Computed values

PBEsol run on Ba2Ag2ZnO2Te2 (#139) finished: E_form = -1.34 eV per atom
PBEsol run on molybdenum silicide (MoSi) (#198) finished: average volume per atom = 14.2 Å3/atom
HSE06+D3 run on C4H5N3O2 (P1), at 3 GPa finished: calculated band-gap energy = 2.97 eV
r2SCAN run on SiGe7 (P-4m2), at 1.5 GPa finished: hole conductivity effective mass (directional harmonic mean) = 0.094 m_e